DFT-r2SCAN gives Tb2Ni2Sn in P4/mbm a density of 9.31 g/cm³, an energy above competing phases of 22 meV/atom and a states at Fermi level of 0.54 per eV per atom. DFT-r2SCAN predicts that BaBi2O4 in C2/m has a density of 6.83 g/cm³.